We ran rev-vdW-DF2//r²SCAN+rVV10 on the etch step (*O)2TiF2 + HCl(g) → (*O)TiClF2 + *OH (HCl breaking the Ti-O back bond; once the site has reacted with 1 HF; Ti in place of the reacting Si atom; the site also has a dative bond to *OH) on α-cristobalite SiO2(101) with 4.9 single silanols per nm² (1.63 nm² cell) (remark: not checked against measurements) and found that its energy of adsorption before reaction (negative = favourable) is -0.31 eV and its E$_{rxn}$ (product minus isolated reactants) is -0.04 eV.
When the reaction B2H6(g) → BH3* + BH3(g) (dissociative adsorption) at the two atoms of one dimer (bare Si and bare Si) on otherwise Br-covered Si(001)-2×1 (2.36 nm² cell) is calculated with r²SCAN+rVV10 (remark: not checked against measurements), the ΔE$_{ads}$ before reaction (negative if bound) is -0.45 eV and the reaction energy from separated reactants to separated products is -0.15 eV.